Simulation summary

Q: What does LAK on r2SCAN geometries give for an O atom (bonded to 2 In and 1 Ga; 3.52 Å from the defect) at interstitial H (charge -1; as a hydroxyl; nearest metals In at 2.5 Å, In at 2.7 Å, Zn at 2.8 Å, In at 2.8 Å and In at 3.1 Å) in amorphous InGaZnO4 with a low mass density of 5.24 g cm⁻³ (remark: such values missed their lab check; a learned potential made the glass; metals trap two of the electrons, and in HSE06 such forms are almost never as stable as charge +1; includes a lasting rearrangement of the glass)?
A: The ¹⁷O quadrupole coupling constant (C_Q) is 4.96 MHz.